First-principles data

Compound  System  Theory  Remark  Activation energy E$_{a}$ (reference: reactants adsorbed separately) [eV]
the reaction Mo(PhEt)2* + O* → Mo(cyclo[C(CHCH3)CHCHCHCHCH])(PhEt)* + OH* on Mo(321)  PhEt: ethylbenzene  rev-vdW-DF2  this method missed its lab check; the barrier may be too low, as DFT didn't follow the whole path  1.41
cyclo[CH(O)CHCHCHCHCH]* + O* → cyclo[CCHCH(O)CHCHCH]* + OH* on Ru(0001)  -  optB88-vdW//rev-vdW-DF2  the same calculation in rev-vdW-DF2 missed its lab check  1.85